## Sb8Se3S9 (space group P-1, No. 2)
r2SCAN+rVV10 and r2SCAN results
electron Fröhlich parameter αe: 1.37
electron polaron stabilization energy: 31 meV
m*_pol (electron): 0.64 mₑ
αh: 1.60
E_bind of the hole polaron: 38 meV
polaron effective mass mp* (holes): 1.2 mₑ

## calcium bismuth tantalate (space group Cmc21, No. 36)
DFT-r2SCAN results
electron Fröhlich parameter αe: 2.92
electron polaron stabilization energy: 188 meV
m*_pol (electron): 2.1 mₑ
mean LO phonon frequency ωLO: 63 meV